DFT results

IrCu7 (P4/mmm), -1.5% uniaxial strain along [110] by PBEsol -> density of states within about 0.2 eV of the Fermi level 0.445 states/eV per atom, energy relative to the unstrained cell 1.569 meV/atom, uniaxial stress, positive in tension -2.887 GPa
Ti2PBr (P-6m2, No. 187), +1% biaxial strain in the (0001) plane by PBE -> density of states within about 0.2 eV of the Fermi level 0.711 states/eV per atom, mean Fermi velocity 2.079 10⁵ m/s, energy relative to the unstrained cell 1.704 meV/atom, mean in-plane stress, positive in tension 1.623 GPa
Fe2PtCo (Pmmm) by PBEsol -> density of states within about 0.2 eV of the Fermi level 1.017 states/eV per atom, mean Fermi velocity 3.099 10⁵ m/s, spin polarisation near the Fermi level -58.92 %, largest spin moment on one atom 2.688 μB
rhombohedral Sb (R-3m), +2.4% biaxial strain in the (0001) plane by r2SCAN (remark: doubtful: the k-mesh, or the interpolation on it, may be too coarse) -> density of states within about 0.2 eV of the Fermi level 0.054 states/eV per atom
CuNiAl (Pmmm, No. 47) by r2SCAN -> density of states within about 0.2 eV of the Fermi level 0.397 states/eV per atom, mean Fermi velocity 6.620 10⁵ m/s
IrCuAl (C2/m, No. 12) by revPBE -> density of states within about 0.2 eV of the Fermi level 0.512 states/eV per atom
Ti2Pd3AlCl2 (I-4m2, No. 119) by PBE+D3(BJ) -> density of states within about 0.2 eV of the Fermi level 0.605 states/eV per atom
VF2Cl (P4/mmm), +1% biaxial strain in the (110) plane by PBE -> density of states within about 0.2 eV of the Fermi level 0.863 states/eV per atom, mean Fermi velocity 1.631 10⁵ m/s, spin polarisation near the Fermi level 100 %, largest spin moment on one atom 1.809 μB, energy relative to the unstrained cell 1.937 meV/atom, mean in-plane stress, positive in tension 1.268 GPa